[r²SCAN+U] Na₁₄Mn₂O₉ (P-3, no. 147): highest phonon frequency = 503 cm-1, mean phonon frequency = 252 cm-1, Debye temperature of the mean phonon frequency = 484 K, widest phonon gap = 26 cm-1, zero point energy = 46.9 meV/atom, isochoric specific heat at 298 K = 0.946 J/(g K)
[r2SCAN] BaSrPdO₃ (C2/m, no. 12): highest phonon frequency = 679 cm-1, highest longitudinal phonon frequency at gamma = 667 cm-1, mean phonon frequency = 241 cm-1, Debye temperature of the mean phonon frequency = 462 K, widest phonon gap = 44 cm-1, zero point energy = 44.8 meV/atom
[r2SCAN] α-Ga₂O₃: highest phonon frequency = 708 cm-1, highest longitudinal phonon frequency at gamma = 705 cm-1, mean phonon frequency = 388 cm-1, Debye temperature of the mean phonon frequency = 744 K, widest phonon gap = 0 cm-1, zero point energy = 72.1 meV/atom; vs measured: Ga2O3 (C2/m): Debye temperature = 738 K
[r2SCAN] Zr₆Ni₁₆Ge₇ (Fm-3m, no. 225): highest phonon frequency = 311 cm-1, mean phonon frequency = 186 cm-1, Debye temperature of the mean phonon frequency = 358 K, widest phonon gap = 0 cm-1, zero point energy = 34.7 meV/atom, isochoric specific heat at 298 K = 0.337 J/(g K)
[r²SCAN+rVV10] Rb2AgCl3 (Pnma): highest phonon frequency = 221 cm-1, highest longitudinal phonon frequency at gamma = 216 cm-1, mean phonon frequency = 107 cm-1, Debye temperature of the mean phonon frequency = 205 K, widest phonon gap = 9 cm-1, zero point energy = 19.8 meV/atom
[r²SCAN+rVV10] K₅AuAs₂ (P6₃/mmc, no. 194) (remark: has imaginary modes): highest phonon frequency = 225 cm-1, highest longitudinal phonon frequency at gamma = 225 cm-1
[r2SCAN] AgAuIn₂O₄ (P-6m2, no. 187) (remark: may be too low, without LO-TO splitting): highest phonon frequency = 659 cm-1
[r²SCAN+rVV10] BaAu2GeSe4 (I222): highest phonon frequency = 280 cm-1, highest longitudinal phonon frequency at gamma = 280 cm-1, mean phonon frequency = 125 cm-1, Debye temperature of the mean phonon frequency = 240 K, widest phonon gap = 33 cm-1, zero point energy = 23.2 meV/atom